Computed values

Compound	Symmetry	Theory	Remark	Result
AlVAsO₆	#102	r2SCAN+U	-	K0 251 GPa
CaEuTi₂N₄	#25	r2SCAN	-	total magnetic moment per atom 0.86 Bohr magnetons per atom
LaRhSn	#189	r2SCAN	-	average volume of lanthanum atoms by Bader partitioning 21.6 Å^3; average volume of rhodium atoms by Bader partitioning 23.6 Å^3; average volume of tin atoms by Bader partitioning 23.9 Å^3
Rb₄RhGeCl₁₂	#123	r2SCAN+rVV10	-	atomic volume 26.2 A^3/atom
C₇H₁₄CdN₂O₁₁P₂	#2	r2SCAN+rVV10	-	hole effective mass along a direction 10° from [111] 4.4 m₀; effective mass of holes at 11° to the bc-plane normal 6.9 m₀; hole effective mass along a direction 10° from [011̄] 10 m₀
Co₂SnP	#59	r2SCAN	metallic, and in good metals electrons carry most of the heat	B/G ratio 1.96; longitudinal wave speed cL 5.85 km/s; transverse speed of sound 3.23 km/s; Debye-averaged speed of sound 3.60 km/s; Debye temp. 447 K; κph,min 1.2 W/m-K
KLYF	#14	r2SCAN	-	Li NQCC (absolute value) 0.078 MHz; frequency of the uppermost Li NQR line 0.041 MHz; Vzz(Y) -3.09 ×10²¹ V/m²; Y-site field-gradient asymmetry parameter 0.81
Ir₃Te₄Se₂	#12	r2SCAN	-	calculated energy gap 0.00 eV